Computed values

compound  case  theory  remark  core-level Cl 2p3/2 binding-energy shift (relative to Cl bonded to Al in gaseous AlMeCl2, after adding the adsorbate-free surface's work function) [eV]  initial-state part of the Cl 2p3/2 shift (relative to Cl bonded to Al in gaseous AlMeCl2, after adding the adsorbate-free surface's work function) [eV]  final-state (screening) part of the Cl 2p3/2 shift (relative to Cl bonded to Al in gaseous AlMeCl2, after adding the adsorbate-free surface's work function) [eV]
pristine TiN (100) facet  Cl atom (bonded to Al, and to Ti of the surface; one of 2 alike) of intact adsorbed AlMeCl2, adsorption density 0.86 nm⁻²  r²SCAN ΔSCF on r²SCAN+rVV10 geometries  not checked against measurements  -3.04  -0.85  -2.19